With PET-OMat-S+D3(BJ) (machine-learned potential), we obtain for C6Br4O6Ru2 (space group C2/m) (+2.4% shear strain between [100] and [010]) a strain energy of 0.126 meV per atom and a shear stress σs of 0.090 GPa.

With PBEsol+D3(BJ), we obtain for 2H-CuAlO2 (space group P63/mmc) (+2.25% shear strain between [1-100] and [0001]) a strain energy of 0.522 meV per atom and a shear stress σs of 0.764 GPa.

With r²SCAN, we obtain for tetragonal TaP (space group I4_1md) (+3% isotropic strain within the (100) plane) a strain energy of 29.63 meV per atom and an average in-plane stress (σxx + σyy)/2 (tensile > 0) of 10.02 GPa.

With PET-OMAD-S (machine-learned potential), we obtain for monoclinic Mn2Hf3Si4 (space group C2/m) (+0.75% isotropic strain within the (001) plane) a strain energy of 1.797 meV per atom and an average in-plane stress (σxx + σyy)/2 (tensile > 0) of 2.511 GPa.

With GGA-PBEsol, we obtain for orthorhombic Li5NBr2 (space group Immm) (+1.5% isotropic strain within the (001) plane) a strain energy of 1.434 meV per atom and an average in-plane stress (σxx + σyy)/2 (tensile > 0) of 1.060 GPa.

Calculations on trigonal Co3Pt2 (space group P-3m1) (+1.5% isotropic strain within the (0001) plane) with EAM (force field) yield a strain energy of 5.635 meV per atom and an average in-plane stress (σxx + σyy)/2 (tensile > 0) of 4.604 GPa.

With GGA-PBEsol, we obtain for trigonal GeSi2 (space group P-3m1) (-2.4% isotropic strain within the (0001) plane) a strain energy of 16.22 meV per atom and an average in-plane stress (σxx + σyy)/2 (tensile > 0) of -5.211 GPa.

With SevenNet-l3i5 (machine-learned potential), we obtain for chalcopyrite AgInSe2 (space group I-42d) (+2.4% uniaxial strain along [001], other dimensions held) a strain energy of 2.785 meV per atom and a uniaxial tensile stress (negative in compression) of 1.268 GPa.